Li8Pb (space group I4/mmm); DFT (PBEsol); lowest optical phonon at the zone centre (negative if imaginary): 109.8 cm⁻¹
cubic Nb3Pd (space group Pm-3n); HISS; lowest optical phonon at the zone centre (negative if imaginary): 31.54 cm⁻¹
trigonal Ti6Pb2O (space group P-3m1); PET-MAD-S 1.6 (machine-learned potential); lowest optical phonon at the zone centre (negative if imaginary): 74.63 cm⁻¹
trigonal PbSi5C3Ge3 (space group P3m1); PET-MAD-S 1.6 (machine-learned potential); lowest optical phonon at the zone centre (negative if imaginary): 12.02 cm⁻¹
triclinic ZnAs2F12 (space group P-1); PET-MAD-S 1.6+D3(BJ) (machine-learned potential); lowest optical phonon at the zone centre (negative if imaginary): 70.34 cm⁻¹
Heusler UNi2In, ε_biax = +2.4% in the (001) plane; r2SCAN meta-GGA; lowest optical phonon at the zone centre (negative if imaginary): -69.40 cm⁻¹
tetragonal CdZnSnSe4 (space group I-4); PET-OMat-S (machine-learned potential); lowest optical phonon at the zone centre (negative if imaginary): 56.24 cm⁻¹
Cd3GeTe4 (space group Pm-3m); HSE06 hybrid DFT; lowest optical phonon at the zone centre (negative if imaginary): -103.4 cm⁻¹
CaMgZr2O6 (space group Pmn21); rigid-ion Morse (force field); lowest optical phonon at the zone centre (negative if imaginary): -32.79 cm⁻¹
orthorhombic SiSe2 (space group Ibam), +1.5% biaxial strain in the (001) plane; MACE-MPA-0+D3(BJ) (machine-learned potential); lowest optical phonon at the zone centre (negative if imaginary): 46.92 cm⁻¹
hexagonal MnNi5 (space group P-62m); r2SCAN meta-GGA; lowest optical phonon at the zone centre (negative if imaginary): 145.0 cm⁻¹
tetragonal YBa2Au3O6 (space group P4/mmm); MACE-MPA-0 (machine-learned potential); lowest optical phonon at the zone centre (negative if imaginary): -46.17 cm⁻¹
rhombohedral RbPdF6 (space group R-3m); SevenNet-l3i5 (machine-learned potential); lowest optical phonon at the zone centre (negative if imaginary): -53.45 cm⁻¹
CH4N2O (space group P21212), at 2 GPa; rVV10; lowest optical phonon at the zone centre (negative if imaginary): 96.77 cm⁻¹
LiSc4Co2 (space group R-3m); PET-OMat-S (machine-learned potential); lowest optical phonon at the zone centre (negative if imaginary): 113.5 cm⁻¹
monoclinic Mo2RhNi8 (space group C2/m); DFT (PBEsol); lowest optical phonon at the zone centre (negative if imaginary): 134.9 cm⁻¹